Computed values

With DFT-PBEsol, we obtain for Hg2Pb3SeTe4 (space group R-3m) a bulk modulus K of 51 GPa.

With SOGGA, we obtain for AlCa3O (space group Pm-3m) a bulk modulus K of 55 GPa.